Computed values

Task: estimate the r²SCAN result for CaCuO2 (P4/mmm, No. 123).
Answer: ΔEf -2.00 eV per atom

Task: estimate the r²SCAN result for BaHfF6 (Fm-3m, No. 225).
Answer: ΔEf -4.14 eV per atom

Task: estimate the r2SCAN+U result for NaBaCo2O4 (I-4, No. 82).
Answer: ΔEf -1.76 eV per atom

Q: What does PBE give for RhS2 (Pa-3, No. 205)?
A: The ΔEf is -0.39 eV per atom.

Task: estimate the HSEsol result for CsLuHf2O6 (P-3m1, No. 164).
Answer: ΔEf -3.29 eV per atom

Q: What does PBE give for LiSrSb (Pnma, No. 62)?
A: The ΔEf is -0.97 eV per atom.

Task: estimate the r2SCAN+U result for Li2MnVF6 (R3, No. 146).
Answer: ΔEf -3.03 eV per atom

Task: estimate the r2SCAN+rVV10 result for BeN2 (P63/m, No. 176).
Answer: ΔEf -0.36 eV per atom

Task: estimate the r2SCAN+rVV10 result for Rb2TeO4 (I4/mmm).
Answer: ΔEf -1.57 eV per atom

Task: estimate the r²SCAN result for Ba2CaUO6 (P21/c, No. 14).
Answer: ΔEf -3.39 eV per atom
When Ba2CaUO6 (perovskite type) is measured, the formation enthalpy is -3295.8 kJ/mol (298.15 K, solution calorimetry).

Q: What does r2SCAN+rVV10 give for YRhIn (P-62m)?
A: The ΔEf is -0.83 eV per atom.

Task: estimate the PBE result for CoWOF6 (Cm, No. 8).
Answer: ΔEf -2.24 eV per atom

Task: estimate the r²SCAN result for K2LiFeO4 (C2).
Answer: ΔEf -1.67 eV per atom

Task: estimate the r2SCAN+rVV10 result for ScBr2Cl (C2/m, No. 12).
Answer: ΔEf -2.13 eV per atom

Q: What does r2SCAN+U give for CrRuF8 (P-1)?
A: The ΔEf is -2.26 eV per atom.

Task: estimate the r²SCAN result for LiMn2BO4 (Pc, No. 7).
Answer: ΔEf -2.20 eV per atom